First-principles data

| compound | space group | system | functional | remark | result |
|---|---|---|---|---|---|
| ZrBaTe3 | Pnma, #62 | - | r²SCAN+rVV10 | - | V/N 34 Å^3/atom |
| In8Ti8ON3 | R-3m, #166 | - | r2SCAN | - | heat of formation -1.0 eV atom⁻¹ |
| Zr4Sc5N10 | P-1, #2 | - | r2SCAN | - | heat of formation -2.0 eV atom⁻¹ |
| In9Rh4Tm11 | Cmmm, #65 | - | r2SCAN | - | lowest antisite pair formation energy 1.29 eV |
| Eu3Ge5 | Cmcm | - | r2SCAN | - | V/N 23 Å^3/atom |
| Mo4Gd2O15 | P21/c, #14 | - | r²SCAN+U | the magnetic order is undecided | net magnetic moment μ 0.0 μB per atom |
| Nb3S5 (10-1) | P1, #1 | - | r2SCAN | - | surface energy 0.7 J/m2 |
| Ta7Ru6B8 | P6/m | (12-31) surface | BEEF-vdW, on RPBE's structures | - | ΔE_ads of H* (DFT, BEEF-vdW) -0.84 eV |